Simulation summary

1. tetragonal Ag2CuY3 in P4/mmm: HSE06 (remark: doubtful) average DOS within approximately ±0.4 eV of the Fermi level 0.576 states/eV per atom
2. orthorhombic CoNb in Pmma: HSE06 calculated E_gap 0.00 eV
3. orthorhombic Ti3ZrN2 in Amm2: HSE06 calculated E_gap 0.00 eV
4. orthorhombic SnAu(100) surface in Pnma, film 13.0 angstroms in thickness: r2SCAN+rVV10 calculated E_gap 0.00 eV [measured: bulk SnAu (B8_1, P63/mmc): band gap 0 eV (a metal, no gap)]
5. coesite (silica), zinc atom occupying a silicon lattice site (ZnSi) (site 1 of 2), substituted fraction x = 1/8: r2SCAN (remark: doubtful) energy of substitution 9.37 eV
6. trigonal Ag2Au7 in P-31m, neutral interstitial argon atom (Ar_i), 27-atom supercell: HISS (remark: doubtful) average DOS within approximately ±0.4 eV of the Fermi level 0.224 states/eV per atom
7. BaScAuTe3 in Cmcm: PET-MAD-S 1.6 (machine-learned potential) E_f -1.34 eV per atom
8. palmierite-type strontium orthovanadate, hafnium atom occupying a vanadium lattice site (Hf_V), substituted fraction x = 1/4: HISS calculated largest spacing between adjacent energy levels near the Fermi level 4.658 eV, total spin magnetic moment of the cell 1 μ_B, largest on-site spin moment 0.283 μ_B [measured: undoped Sr3V2O8 (rhombohedral, R-3m): optical gap 3.85 eV (fundamental absorption boundary, optical absorption)]